DFT (r2SCAN) gives the (202̄1) surface of Mn₃Ir [P6₃/mmc] a work function of 4.3 eV.
DFT (LDA) gives the (210) surface of ZrNi₄Ge₂ [P4₂/mnm] (NM calculation) a work function of 4.5 eV.
DFT (r2SCAN) predicts that the (071) surface of Ti₃Mo₂Tc₂ [Cmcm] has a work function of 3.7 eV.
DFT (r2SCAN) gives the (114) surface of Ni₂CuSi [I4/mmm] (NM calculation) a work function of 4.8 eV.
r²SCAN+rVV10 predicts that the (101̄0) surface of PdBi [P6₃/mmc] has a work function of 4.3 eV.
DFT (r2SCAN) gives the (0001) surface of Li₂Sc₂ThZr₄N₈ [P3̄m1] a work function of 1.4 eV.
DFT (r2SCAN) predicts that the (011) surface of Nd₂Ni₂In [Immm] (NM calculation) has a work function of 2.7 eV.
DFT (r2SCAN) predicts that the (102) surface of Ti2ReBe [P4/mmm] has a work function of 4.5 eV.
DFT (r2SCAN) predicts that the (0001) surface of Sr₂Rh₃ [R3̄m] has a work function of 1.8 eV.
DFT (r2SCAN) gives the (101̄2) surface of Zr₂Sn [P6̄2m] a work function of 3.9 eV.
DFT (r2SCAN) gives the (011) surface of Sr₂MgPt₂ [Immm] a work function of 2.6 eV.
r²SCAN+rVV10 predicts that the (310) surface of Pt₂Cu [C2/m] has a work function of 5.5 eV.
DFT (r2SCAN) predicts that the (110) surface of Zr2Ir [I4/mcm] has a work function of 3.4 eV.
DFT (r2SCAN) predicts that the (101) surface of Ti6InGa [Cmmm] has a work function of 3.8 eV.
r²SCAN+rVV10 gives the (100) surface of Pd₄PtIn₂Al [Pbam] a work function of 4.5 eV.
DFT (r2SCAN) gives the (101) surface of hafnium digermanide (HfGe₂) [P4/nmm] a work function of 4.6 eV.
DFT (r2SCAN) predicts that the (301) surface of CsPd₂Rh₂O₈ [P4₂/m] has a work function of 4.7 eV.
DFT (r2SCAN) gives the (10-14) surface of Sc3Ni7B2 [R-3m] (no spin) a work function of 3.8 eV.
DFT (r2SCAN) gives the (001) surface of Ta4Mo2Ni16Ge7 [I4/mmm] (no spin) a work function of 4.9 eV.
DFT (r2SCAN) predicts that the (110) surface of LaTa₂O₆ [C2/m] has a work function of 3.1 eV.
r²SCAN+rVV10 predicts that the (111) surface of Sc₂SiAs [Cmcm] has a work function of 4.1 eV.
DFT (r2SCAN) predicts that the (061) surface of CaCoSi₂ [Cmcm] (NM calculation) has a work function of 3.8 eV.
DFT (r2SCAN) predicts that the (201) surface of TbCrSi [Pnma] has a work function of 3.5 eV.
DFT (r2SCAN) gives the (213̄0) surface of Mg₂Ni₃Pt [P6₃/mmc] a work function of 4.0 eV.